Calculated properties

| Formula | Symmetry | Case | Method | Remark | Result | measured |
|---|---|---|---|---|---|---|
| monoclinic Cd3S2Se | Cc | - | r²SCAN+rVV10 | - | energy at which optical absorption first reaches 10 per micrometre 2.992 eV; R at 589 nm 19.31 %; index of refraction at 589 nm 2.543; imaginary refractive index (589 nm) 0.231; index of refraction at 193 nm 2.153; imaginary refractive index (193 nm) 1.737 | - |
| FeN2 | Pnnm | - | PBEsol | - | E_form -0.07 eV/atom | - |
| chalcopyrite CuBSe2 | - | - | SevenNet-0+D3(BJ) (machine-learned potential) | - | volume 16.6 Å³/atom | - |
| scheelite-type BaMoO4 | I41/a | - | r²SCAN | - | E_form -2.80 eV/atom | formation enthalpy -373.8 kcal/mol (298 K) |
| monoclinic GaAlSc2N4 | Pm | (2+2) SL | HSE06 | - | energy at which optical absorption first reaches 10 per micrometre 4.806 eV; R at 589 nm 17.82 %; index of refraction at 589 nm 2.461; imaginary refractive index (589 nm) 0.000; index of refraction at 193 nm 3.240; imaginary refractive index (193 nm) 1.687 | - |
| trigonal Cu3YAsP | P-3m1 | (2+2) SL | LDA | - | near-Fermi-level density of states (DOS, window half-width ≈ 0.4 eV) 0.125 states/eV per atom | - |
| monoclinic MgSrO4 | C2 | - | LDA | doubtful: it includes the strain energy of another functional's geometry | E_form -2.14 eV/atom | - |
| In4HgSeTeS | Pm | 2 + 2 superlattice | r²SCAN | - | average distance from Te to its 6 nearest neighbors 3.143 angstrom; average distance from S to its 6 nearest neighbors 2.924 angstrom | - |
| GaVO4 | I-4 | - | HSE06 | - | E_form -2.27 eV/atom | - |
| tetragonal PtCoMoFe | P4/mmm | (2+2) SL | PET-OMat-S (machine-learned potential) | - | E_form -0.12 eV/atom | - |
| Zr3N | R-3c | - | r²SCAN | - | near-Fermi-level density of states (DOS, window half-width ≈ 0.4 eV) 0.735 states/eV per atom | - |
| tetragonal U2AsPS2 | P4/nmm | (2+2) SL | PBEsol+SOC | doubtful | calculated VBM–CBM gap 0.00 eV | - |